First-principles data

* Cs2NaTlF6 (Fm-3m), Au incorporated on the Tl sublattice, 1 in every 4 substituted: DFT-r2SCAN lattice constant a 8.969 Å, mean distance from the doped site to its 6 nearest neighbours 2.132 Å, change in volume per atom -0.781 %
* La2Rh4ZnGe3 (P-4m2): DFT-r2SCAN lattice constant a 4.254 Å, lattice constant c 10.24 Å
* Nb4N5 (I4/m), S substituting for N (4-fold site), 1 in 20: DFT-r2SCAN lattice constant a 6.976 Å, lattice constant c 4.280 Å, mean distance from the doped site to its 4 nearest neighbours 2.371 Å, change in volume per atom 2.820 %
* CsNa2Bi (Fm-3m): DFT-r2SCAN lattice constant a 8.194 Å, density 4.684 g/cm³, mean distance to the nearest neighbour 3.548 Å, shortest distance between two atoms 3.548 Å
* Sc2Ga2AlN5 (C2/m), S incorporated on the N sublattice (next to 4 Ga and 2 Sc), 1 in every 15 substituted: DFT-r2SCAN lattice constant a 10.21 Å, lattice constant b 3.052 Å, lattice constant c 7.686 Å, mean distance from the doped site to its 6 nearest neighbours 2.426 Å, change in volume per atom 8.180 %
* Sr5In3 (Fmmm), La incorporated on the Sr sublattice (8-fold site), 1 in every 20 substituted: DFT-r2SCAN lattice constant a 12.40 Å, lattice constant b 12.41 Å, lattice constant c 16.39 Å, mean distance from the doped site to its 8 nearest neighbours 3.650 Å, change in volume per atom -0.801 %
* ZrSn2S2Se4 (P3m1): r2SCAN+D3(BJ) lattice constant a 3.767 Å, lattice constant c 18.33 Å
* Sc2ZrGa2 (P4/mbm), Zn incorporated on the Ga sublattice, 1 in every 12 substituted: DFT-r2SCAN lattice constant a 7.639 Å, lattice constant c 3.434 Å, mean distance from the doped site to its 11 nearest neighbours 2.973 Å, change in volume per atom -0.012 %